DFT results

compound, case, theory, remark, result
wurtzite ZnO with Sc on 4.17% of the cation sites and compensating vacancies on 2.08% of the cation sites, "stress-free, one quasi-random Zn45Sc2O48 cell, single domain", DFT (r2SCAN), not checked against measurements; functionals disagree widely, piezoelectric constant e33 2.14 C/m²
zinc at the coincidence interface joining the (111) face of copper to the tantalum-terminated (0001) face of trigonal Ta2N, "A = 0.72 nm² per solute, coincidence lattice of 13:9 surface meshes, azimuthal rotation 13.9°, Ta2N strained by -1.2% and -1.2%", RPBE, "not checked against measurements; an idealized interface, with no sites tried inside the Ta2N", segregation energy from a substitutional site in bulk Cu (negative if bound) (most stable site) -0.06 eV